Simulation summary

crystal & space group & case & functional & remark & result \\
\hline
Pb3InZr5 & P63/mcm & Zn_In defect, site fraction 1/4 & PBEsol & - & energy of substitution -0.3 eV \\
RhLaNP & P4/nmm & - & mBEEF & doubtful: it includes the strain energy of another functional's geometry & formation enthalpy -1.4 eV per atom \\
In8Mg & I4/mmm & Zn_Mg defect, site fraction 1/4 & PET-MAD-S 1.6 (machine-learned potential) & doubtful: it relaxed to a cell whose proportions differ from the given one's by over 8% & energy of substitution 0.6 eV \\
Sr8Bi4OF2 & I4/mmm & Se substituting for Bi (14-fold site), 1 in 8 & r2SCAN & - & cell parameter a 4.950 angstrom; unit cell dimension c 36.41 angstrom; mean distance between the dopant and its 14 nearest neighbours 3.622 angstrom; volumetric strain based on volume per atom -1.111 % \\
Tl3Ho & Pm-3m & - & PBEsol+U & - & calculated bandgap energy 0.0 eV \\
L10 IrTi & - & - & HSE06 & - & DOS within ~0.4 eV of EF 0.615 states/eV per atom \\
AuBa2P & R3m & (11-20) surface, 9.1 Å thick film & HSE06 & - & E_surf 0.4 J/m² \\
Hf4SbAsP2 & P-6m2 & - & r²SCAN+SOC & - & DOS within ~0.2 eV of EF 0.198 states/eV per atom \\